1. SrW2P2 in P-6m2, hexagonal: GGA-PBE ρ 7.30 g/cm3, formation energy ΔEcp relative to the most competing phases 107 meV per atom, cohesive energy 5.56 eV/atom, Fermi-level density of states 0.32 per eV per atom
2. ScNb2B6 in P6/mmm, hexagonal: GGA-PBEsol ρ 5.89 g/cm3, Fermi-level density of states 0.22 per eV per atom
3. Na3AgS2 in Ibam: rev-vdW-DF2 ρ 2.88 g/cm3, formation energy ΔEcp relative to the most competing phases -7 meV per atom
4. Pt2Ga3 in P-3m1, trigonal: rev-vdW-DF2 ρ 11.87 g/cm3, Fermi-level density of states 0.218 per eV per atom
5. GaTeCl in Pca2_1, orthorhombic: r²SCAN+D4 ρ 4.21 g/cm3, formation energy ΔEcp relative to the most competing phases 21 meV per atom; vs lab value: GaTeCl (phase not stated): density 4.17 g/cm³
6. Na3BaNiGe in P4/nmm, tetragonal: r2SCAN meta-GGA ρ 2.90 g/cm3, formation energy ΔEcp relative to the most competing phases 17 meV per atom, cohesive energy 2.56 eV/atom, Fermi-level density of states 0.49 per eV per atom
7. Cs3MgGe2Br9 in R3m, rhombohedral: r2SCAN meta-GGA ρ 4.03 g/cm3, formation energy ΔEcp relative to the most competing phases 29 meV per atom, cohesive energy 3.00 eV/atom
8. KBa3F6 in R-3m, rhombohedral: rev-vdW-DF2 ρ 3.96 g/cm3, formation energy ΔEcp relative to the most competing phases 49 meV per atom, Fermi-level density of states 0.09 per eV per atom
9. Al8Zr2N9 in P3m1: r2SCAN meta-GGA ρ 4.01 g/cm3, cohesive energy 5.93 eV/atom, Fermi-level density of states 0.073 per eV per atom
10. Ti2ReC in P4/mmm: r2SCAN meta-GGA ρ 9.14 g/cm3, cohesive energy 6.68 eV/atom, Fermi-level density of states 0.673 per eV per atom
11. BeICl in I2_12_12_1, orthorhombic: rev-vdW-DF2 ρ 3.53 g/cm3
12. Zr3Cd2 in I4/mmm, tetragonal: r2SCAN meta-GGA ρ 7.52 g/cm3, formation energy ΔEcp relative to the most competing phases -1 meV per atom, cohesive energy 3.98 eV/atom, Fermi-level density of states 0.75 per eV per atom
13. ordered Ba0.5Sr0.25Ca0.25 in Fm-3m, cubic: r2SCAN meta-GGA ρ 2.90 g/cm3, cohesive energy 1.95 eV/atom, Fermi-level density of states 1.68 per eV per atom
14. KNaTiO3 in C2/c, monoclinic: r2SCAN meta-GGA ρ 3.07 g/cm3, formation energy ΔEcp relative to the most competing phases -18 meV per atom, cohesive energy 5.20 eV/atom
15. LaBiSb2O8 in C2, monoclinic: r2SCAN meta-GGA ρ 7.24 g/cm3, formation energy ΔEcp relative to the most competing phases 47 meV per atom, cohesive energy 4.84 eV/atom
16. Na2BeTiO4 in Pc, monoclinic: r2SCAN meta-GGA ρ 2.91 g/cm3, formation energy ΔEcp relative to the most competing phases 53 meV per atom, cohesive energy 5.44 eV/atom
17. SrTe3 in P-42_1m, tetragonal: r²SCAN+rVV10 ρ 5.97 g/cm3, formation energy ΔEcp relative to the most competing phases 72 meV per atom, cohesive energy 3.31 eV/atom
18. Ba2CuN2 in I4/mmm: GGA-PBE ρ 5.58 g/cm3, formation energy ΔEcp relative to the most competing phases 87 meV per atom, cohesive energy 3.90 eV/atom, Fermi-level density of states 0.54 per eV per atom
19. Rb2Cd3SnBi4 in P-4m2, tetragonal: r²SCAN+rVV10 ρ 7.13 g/cm3, formation energy ΔEcp relative to the most competing phases 29 meV per atom, cohesive energy 2.17 eV/atom, Fermi-level density of states 0.37 per eV per atom
20. La2Ni2I in P6_3/mmc, hexagonal: r²SCAN+rVV10 ρ 6.77 g/cm3, formation energy ΔEcp relative to the most competing phases -61 meV per atom, cohesive energy 4.72 eV/atom, Fermi-level density of states 0.84 per eV per atom
21. ScAl2N3 in Cmc2_1, orthorhombic: r2SCAN meta-GGA ρ 3.39 g/cm3, cohesive energy 5.96 eV/atom
22. Na(NH3)I in Cc, monoclinic: rev-vdW-DF2 ρ 2.26 g/cm3, formation energy ΔEcp relative to the most competing phases 21 meV per atom
23. SrSbIF5 in P2_1/c, monoclinic: r²SCAN+rVV10 ρ 4.59 g/cm3, cohesive energy 4.17 eV/atom
24. Lu3NiZn3Ge2 in P-62m: r2SCAN meta-GGA ρ 9.60 g/cm3, formation energy ΔEcp relative to the most competing phases -36 meV per atom, cohesive energy 3.99 eV/atom, Fermi-level density of states 0.32 per eV per atom